First-principles data

Formula & Symmetry & Theory & Bulk modulus [GPa] \\
\hline
Ru7Ge3Si & P-6m2 & MACE-MPA-0 (machine-learned potential) & 232 \\